Calculated properties

DFT (LDA) gives Cr4N3 (I4/mmm) (remark: doubtful) a net magnetization of 0.20 μB/atom.
DFT (r2SCAN) gives indium (I4/mmm) a density of states within about 0.4 eV of the Fermi energy of 0.410 states/eV per atom.
DFT (r2SCAN) predicts that GaZn3Ir2Fe4Ru2Ti4 (Fmm2) (remark: doubtful) has a lattice parameter along the a axis of 8.439 Å, a unit-cell parameter b of 8.527 Å, a unit-cell edge length c of 12.14 Å, a density ρ of 9.635 g/cm³, an average nearest-neighbor distance ⟨dNN⟩ of 2.578 Å and a minimum distance from Fe to its nearest neighbors of 2.533 Å.
DD-r2SCANH gives C10H4N2S2 (P-1) a calculated minimum direct band gap of 3.730 eV.
hybrid DFT (HSE06) predicts that YFe2Al2 (I4/mmm) (remark: doubtful: it relaxed to a cell whose proportions differ from the given one's by over 8%) has a volume of 18.3 Å³ per atom.
r2SCAN-L predicts that SrZrN2 (I-42d) (at 1.5 GPa) has a volume of 17.5 Å³ per atom.
DFT-PBEsol predicts that Ga3Co4W (P4/mmm) has a calculated Eg of 0.00 eV.
SevenNet-0 (machine-learned potential) predicts that Co2Ru4NbTi (Pmm2) has a formation energy of -0.17 eV atom⁻¹.
SevenNet-0 (machine-learned potential) predicts that Cu4AgIr2 (R3m) has a frequency of the lowest Γ-point optical mode (negative values denote imaginary frequencies) of 28.81 cm^-1.
DFT (r2SCAN) predicts that HfPd6Ag (Cmmm) (Cmmm order) has a volume of 15.7 Å³ per atom.
hybrid DFT (HSE06) predicts that MgTl2Cl2I2 (I4/mmm) (P = 1.5 GPa) has a calculated minimum direct band gap of 3.841 eV, a G_VRH of 11.63 GPa, a VRH-averaged elastic modulus E of 30.75 GPa, a C11 of 52.43 GPa, a C12 of 23.73 GPa and a C13 of 15.00 GPa.
PET-OMat-S (machine-learned potential) predicts that Pt3Ir4Fe2 (C2/m) (remark: not the ground state) has a frequency of the lowest Γ-point optical mode (negative values denote imaginary frequencies) of 83.18 cm^-1.